Calculated properties

At the r²SCAN level, WCoRu$_2$ in P4/mmm shows a Fermi-level DOS including spin-orbit effects of 0.76 per eV per atom and an atomization energy per atom with SOC of 6.05 eV per atom.
At the r²SCAN level, MgIrAl5 in P4/mmm shows a Fermi-level DOS including spin-orbit effects of 0.29 per eV per atom and an atomization energy per atom with SOC of 4.10 eV per atom.
At the r²SCAN level, Cr$_5$SnSe$_8$ in Cm shows a Fermi-level DOS including spin-orbit effects of 0.22 per eV per atom.
At the r²SCAN level, La$_2$HfCo in Pnma shows a Fermi-level DOS including spin-orbit effects of 1.08 per eV per atom and an atomization energy per atom with SOC of 4.49 eV per atom.
At the r²SCAN level, La$_2$Cu$_3$Sn in Fmmm shows a Fermi-level DOS including spin-orbit effects of 0.68 per eV per atom.
According to r²SCAN, rhodium ditelluride in C2/m has a Fermi-level DOS including spin-orbit effects of 0.21 per eV per atom.
According to r²SCAN, Ta$_2$AuZn in P4mm has a Fermi-level DOS including spin-orbit effects of 0.59 per eV per atom.
At the r²SCAN level, CaLaRhPt in Amm2 shows a Fermi-level DOS including spin-orbit effects of 0.19 per eV per atom and an atomization energy per atom with SOC of 4.92 eV per atom.
At the r²SCAN level, Mg$_3$Pt$_3$Al in Cmmm shows a Fermi-level DOS including spin-orbit effects of 0.32 per eV per atom and an atomization energy per atom with SOC of 4.27 eV per atom.
At the r2SCAN+rVV10 level, Sr$_2$Sc$_2$Bi$_2$S in I4/mmm shows a Fermi-level DOS including spin-orbit effects of 0.70 per eV per atom.
According to r²SCAN, Ca3PdPt2 in Cmmm has a Fermi-level DOS including spin-orbit effects of 0.29 per eV per atom.
According to r²SCAN, Ce3ScHf2P6 in C2/m has a Fermi-level DOS including spin-orbit effects of 0.79 per eV per atom.
According to r²SCAN, La$_3$Pt$_4$Ge$_2$Si$_2$ in Immm has a Fermi-level DOS including spin-orbit effects of 0.56 per eV per atom.
According to r²SCAN, V$_6$NiSb in Pm$\bar{3}$ has a Fermi-level DOS including spin-orbit effects of 0.81 per eV per atom.
According to r²SCAN, ScTa$_2$Ir$_9$ in P4/mmm has a Fermi-level DOS including spin-orbit effects of 0.54 per eV per atom and an atomization energy per atom with SOC of 7.11 eV per atom.
At the r²SCAN level, HfAu in P4/nmm shows a Fermi-level DOS including spin-orbit effects of 0.48 per eV per atom.